Computed values

## Sc-substituted polar orthorhombic ZrO2 with Sc on 6.25% of cation sites, having compensating vacancies on 1.56% and uncompensated vacancies on 3.12% of its O sites, fully relaxed, one Zr30Sc2O61 SQS, uniform shift-across (SA) switching path through Pbcm, O passing through the cation planes
r2SCAN+rVV10 results
remark: this method missed its lab check; real films switch at far lower fields
intrinsic coercive field from the path's steepest slope (forward): 13.3 MV/cm
intrinsic coercive field from the path's steepest slope (backward): 12.7 MV/cm

## elementary step CoCl2* + SiH3* → CoCl* + SiH3Cl* on Co/Si-terminated CoSi2(110)
optB88-vdW//rev-vdW-DF2 results
remark: the same calculation in rev-vdW-DF2 missed its lab check; further bonds break past the saddle
activation barrier from the separately adsorbed reactants: 1.04 eV

## InAl3As4 (P-43m), boron interstitial, ordered phase of the alloy
HSE06 hybrid DFT results
distance from the B atom to its nearest neighbour, As (charge +3): 2.20 Å
distance from the B atom to its nearest neighbour, As (charge +1): 2.00 Å
distance from the B atom to its nearest neighbour, Al (charge -1): 2.01 Å

## V_O + H near the interface of m-HfO2(001) on amorphous SiO2, 1.5 Å from interface 1, on the monoclinic HfO2 side
HISS results
remark: one site in one model; the defect moves or rebonds away from this site; the passivant doesn't stay bonded at the defect; its depth differs with its charge; not checked against measurements
passivation reaction energy (negative if exothermic) exchanging atoms with H2 molecules (Fermi level at mid-gap of monoclinic HfO2): -0.10 eV